Computed values

Calculations on H abstraction from adsorbed Ru(acac)2(CO)2, giving Ru(CH3C(O)CHC(CH2)O)(acac)(CO)2* and H*, on ruthenium(0001) bearing a C2H5 precoverage of 4.4 nm⁻² (1.59 nm² cell, acac: acetylacetonate) with harmonic transition-state theory on optB88-vdW//rev-vdW-DF2 (remark: the same calculation in rev-vdW-DF2 missed its lab check on clean surfaces' barriers; the layer rearranges into a higher form than its reference, and a lower one may exist; the search may have missed a lower arrangement of the layer; any barrier to entering the layer is left out; may be too fast, as any rise to the separated fragments isn't counted) yield a log10 of the probability of reaction per impinging gas molecule at 300 °C, provided the layer does not block it of 0.0.